HfSiC2 [P3m1], +2% uniaxial strain along [0001], other dimensions held; HSE06@PBE; calculated smallest direct gap: 1.936 eV